First-principles data

HSE run on As3InO9 (P-1) finished: calculated bandgap energy = 4.9 eV